First-principles data

Q: What does RPBE//rev-vdW-DF2 give for SiF3 adsorbed on Ru/Si-terminated CsCl-type RuSi(110) precovered with 3.1 Cl per nm² (0.97 nm² cell) (remark: the same calculation in rev-vdW-DF2 missed its lab check on clean surfaces)?
A: The formation energy (against HF(g), SiH4(g) and H2(g)) is -3.95 eV and the change in adsorption energy from the clean surface (positive if weaker) is 0.03 eV.

Q: What does PBEsol on HSE06 geometries give for a K interstitial in quartz (SiO2) in P3221, #154 (charge state 0, total spin 1/2, approximate point group C1) (remark: this charge is never the stable one)?
A: The net spin on all the K atoms is 0.00 electrons, the net spin on all the O atoms is 0.44 electrons and the net spin on all the Si atoms is 0.56 electrons.

Q: What does r2SCAN+rVV10 give for a W atom (bonded to 4 N, and to O of the surface) of intact adsorbed W(NtBu)2(NMe2)2 on Al2O3 (amorphous, 7.2 surface OH per nm²) (surface concentration Γ = 0.45 nm⁻²) (remark: one small patch, and a learned potential made the glass; the surface is metastable, as it has a lower form; at best metastable, as a reacted form is lower)?
A: The shortest bond length W-N is 1.74 Å, the longest bond length W-N is 2.22 Å, the bond length W-O (to the surface) is 2.39 Å and the height above the adsorbate-free surface's top heavy atom is 1.0 Å.

Q: What does r2SCAN+rVV10//rev-vdW-DF2 give for the dissociation of adsorbed N2H4 into adsorbed NH2NH and H on Rh(111) with 1.9 preadsorbed Cp ligands per nm² (periodic surface cell of 1.57 square nanometres) (remark: the same calculation in rev-vdW-DF2 missed its lab check on clean surfaces' barriers; any barrier to entering the layer is left out; the slab's lower magnetic state isn't used)?
A: The energy of the transition state relative to the gas-phase reactant is -0.55 eV.

Q: What does r2SCAN+rVV10 give for the reaction O-H* + WF6 → O-WF5* + HF (first ligand exchange) on (-111) surface of monoclinic HfO2, hydroxylated with 2.3 terminal and 2.3 bridging OH plus 2.3 H2O per nm² (computational cell spanning 1.31 nm^2)?
A: The zero-point correction to the activation barrier (from the adsorbed state) is -0.02 eV and the zero-point correction to the transition-state energy (relative to the separated reactants) is 0.04 eV.

Q: What does HSE06 give for a single Ge vacancy in the near-interface region of HfO2 on (001)-oriented Ge (in Ge, 3.2 Å from interface 1 (upper Ge(001) face in contact with HfO2), site coordinated by 4 Ge) (remark: one site in one model; this method missed its lab check)?
A: The isotropic Ge-73 hyperfine coupling of the atom with the most spin (charge state +3) is -56.2 MHz.

Q: What does PBE0-D3(BJ) on r2SCAN+rVV10 geometries give for the reaction Al-O + HBr → Al-Br + H-O of one molecule with one Al-O bond in amorphous Al2SiO5 (at one 1.75 Å bond picked as typical, with the attacked Al bonded to 4 O, and the leaving O to 3 Al at angles of 93° and 146° to the bond) (remark: the same calculation in r2SCAN+rVV10 missed its lab check on reaction energies; a learned potential made the glass; other bonds change too; the search is unsure in glasses with a metal; the molecule splits at another bond first)?
A: The reaction energy (from the free gas and the empty glass, negative if favourable) is 0.87 eV.

Q: What does r2SCAN+rVV10 give for tetragonal ZrO2 in P42/nmc with Mg at 3.12% of the cation sites, compensating O vacancies at 1.56% and non-compensating O vacancies at 1.56% of the O sites (unstressed, disorder represented by a single Zr31MgO62 quasirandom cell)?
A: The mean Bader charge of Mg is 1.77 e, the mean Bader charge of Zr is 2.65 e and the mean Bader charge of O is -1.36 e.